Simulation summary

Within LAK ΔSCF on r2SCAN geometries, the nearest metal to an H on metal at an O vacancy holding two H (charge +2) in gallium zinc oxide (amorphous, 5 Ga per 1 Zn) (remark: not checked against measurements; a learned potential made the glass; without the cell's charged background, about 0.2 eV higher per unit of positive charge) is found to have a core-level Ga 2p binding-energy shift (relative to its element's mean in the defect-free film, mean over 8 sites where that is Ga) of 0.32 eV, a core-level Ga 2p binding-energy shift (relative to its element's mean in the defect-free film, lowest of 8 sites where that is Ga) of 0.02 eV and a core-level Ga 2p binding-energy shift (relative to its element's mean in the defect-free film, highest of 8 sites where that is Ga) of 0.75 eV. Within DD-PBE0 on HSE06 geometries, a manganese-for-lanthanum substitution in hexagonal La2O3 (charge +1, spin 3/2, about Cs symmetry, nucleus: La with 7 O at 2.32 to 2.71 Å, 3.36 Å from the atom with the most spin, mean of 3 alike) (remark: hardly checked against measurements for such a metal; this charge is never the stable one; the isotropic part lacks core polarization) is found to have an isotropic ¹³⁹La hyperfine coupling a of 14.8 MHz and an axial ¹³⁹La hyperfine coupling b (A∥ = a + 2b) of 1.37 MHz. A freestanding NW (wire axis ∥ [110], D = 2.03 nm) of ScAl3 (space group Pm-3m) (110 atoms per unit cell, composition Al82Sc28) was studied in RPBE on rescaled r2SCAN geometries (remark: this method missed its lab check on elements' work functions), where its work function equals 3.89 eV. Within rev-vdW-DF2, the reaction Al(C2H5)2(Cp)* → Al(C2H5)2* + (Cp)* on Al/Rh-terminated RhAl(110) (remark: this method missed its lab check; an adsorbate's ring lies on the surface, and has nearly left its metal) is found to have an activation barrier from the adsorbed reactant of 0.66 eV. Within TASK, Zn_Si close to the interface of the a-SiO2/a-InGaZnO4 heterostructure, model no. 2 (a-SiO2 side, 1.6 Å from interface 2, site with 4 O nearest neighbors) (remark: one site in one model; includes a wider rearrangement of the stack; involves a charge at which the stack's own anions bond to each other; not converged with the cell's size; the same calculation in HSE06 missed its lab check) is found to have a transition level above valence band of amorphous InGaZnO4 (+1/-2) of 0.32 eV. The complex formed by a carbon-for-oxygen substitution and a sulfur-for-oxygen substitution in α-quartz SiO2 (space group P3221) (charge +1, spin 1/2, about C1 symmetry, nucleus: S with 1 C at 1.76 Å and 2 Si at 2.18 to 2.27 Å, part of the defect, 1.76 Å from the atom with the most spin) was studied in DD-PBE0 on HSE06 geometries (remark: the sign means little, as η is near 1), where its quadrupole coupling eQVzz/h of ³³S equals 24.7 MHz. Within HSE06 on r2SCAN geometries, an O atom (bonded to 4 In; 2.75 Å from the defect) at an O vacancy (charge +2; the missing O was bonded to 2 In and 1 Zn; nearest metals Zn at 2.3 Å, In at 2.5 Å, In at 2.9 Å, Zn at 3.2 Å and In at 3.2 Å) in indium zinc oxide (amorphous, 5 In per 1 Zn) (remark: such values missed their lab check; a learned potential made the glass) is found to have a quadrupole coupling C_Q of ¹⁷O of 3.78 MHz. Within r2SCAN with HSE06 band edges, a strontium-for-yttrium substitution in Al3YN4 (space group Cm) (chemically ordered alloy, elemental reservoirs (Δμi = 0 for all species)) (remark: not checked against measurements) is found to have a formation energy with Fermi level in mid gap of 3.90 eV and a most stable charge with Fermi level in mid gap of -1 e. The complex formed by a carbon-for-aluminum substitution and a chlorine-for-oxygen substitution in alpha-Al2O3 (space group R-3c) (in the q = 0 charge state) was studied in r2SCAN (remark: such values missed their lab check, which had only other elements), where its initial-state Al 2p binding-energy shift from the perfect crystal (one atom 4.1 Å from the defect's centre) equals -0.49 eV and its initial-state Al 2p binding-energy shift from the perfect crystal (one atom 4.2 Å from the defect's centre) equals -0.48 eV. Si on Ga's site next to Zn on Ga's site in wurtzite GaN (space group P63mc) (charge 0, C1 symmetry, local vibrational mode: the 7th highest of 8, in a phonon gap) was studied in r2SCAN (remark: its lab check passed, but had no case like this), where its isotope shift of the harmonic wavenumber (³⁰Si in place of ²⁸Si at the defect's Si) equals -5.9 cm-1. Within HSE06, Cu on Ga's site next to Si on As's site in zinc-blende GaAs (space group F-43m) (in its lowest form at each charge) (remark: the pair may not be bound) is found to have a change in formation energy at a hydrostatic volume change of -1.5% (charge -2, Fermi level at the valence band top) of -31 meV, a change in formation energy at a hydrostatic volume change of +1.5% (charge -2, Fermi level at the valence band top) of 26 meV, a change in formation energy at -2% biaxial strain in the (001) plane in the most favourable orientation (charge -2, Fermi level at the valence band top) of -240 meV, a change in formation energy at +2% biaxial strain in the (001) plane in the most favourable orientation (charge -2, Fermi level at the valence band top) of -262 meV, a change in formation energy at -1% strain under uniaxial stress along [110] in the most favourable orientation (charge -2, Fermi level at the valence band top) of -159 meV and a change in formation energy at +1% strain under uniaxial stress along [110] in the most favourable orientation (charge -2, Fermi level at the valence band top) of -81 meV. Within r2SCAN+rVV10 + harmonic transition-state theory on rescaled r2SCAN geometries and vibrations, argon diffusing interstitially in Al2Pt (space group Fm-3m) (host Pt pushed off its site and replaced by Ar in the relaxed initial state) (remark: not checked against measurements; the lowest interstitial has a host atom off its site, which may take a high barrier to reach; in the undisturbed crystal it would dissolve less, bind to vacancies much more strongly and perhaps move faster; the saddle has a very soft mode, so its vibrations are rough; one saddle of the network is mostly a move of host atoms, with an assumed prefactor; reaching this path from the most stable site may cost more) is found to have a log10 of the diffusivity in m²/s (100 °C) of -30.3, a log10 of the diffusivity in m²/s (400 °C) of -19.8, a log10 of the diffusivity in m²/s (800 °C) of -14.9, an activation energy of diffusion (Arrhenius slope at 400 °C) of 1.75 eV and a log10 of the diffusion prefactor D0 in m²/s (400 °C) of -6.8. Within r2SCAN+rVV10 with HSE06 band edges, H on Te's site in Mg3CdTe4 (space group P-43m) (an ordered alloy) (remark: spin-orbit coupling matters here, and is left out; the host's gap may be too narrow; this method missed its lab check) is found to have a transition level above valence band (+1/-1) of 1.86 eV and a transition level below conduction band (+1/-1) of 0.89 eV. layered hexagonal (held flat) ZnO with Ga on 12.5% of the cation sites and compensating vacancies on 6.25% of the cation sites (stress-free, one quasi-random Zn39Ga6O48 cell) was studied in LDA (remark: the same calculation in HSE06 missed its lab check), where its calculated band gap (counting any defect levels) equals 1.09 eV. F-43m CdTe containing 9.0×10²⁰ cm⁻³ of Br_Te defects (6.25% of Te sites) (neutral dopants in a periodic supercell, lattice constants fixed at the undoped r2SCAN+rVV10 values, without SOC) was studied in HSE06 on r2SCAN geometries (remark: not checked against measurements), where its number of free electrons per dopant equals 1 and its calculated band gap of the undoped host equals 1.541 eV. aqueous Si-O scission with H3PO4 as the etching species (Si(OH)F2-OSiH3 cluster for SiO2) (without additional explicit water molecules, etchant 1 mol L⁻¹, associative route) was studied in LC-ωPBE-D3(BJ)/SMD//B3LYP-D4 (remark: this method missed its lab check; the change with temperature is unreliable), where its log10 of the Eyring rate per bond in s⁻¹ (80 °C, 1 mol/L of etchant) equals 3.4 and its log10 of the Eyring rate per bond in s⁻¹ (160 °C, 1 mol/L of etchant) equals 3.5.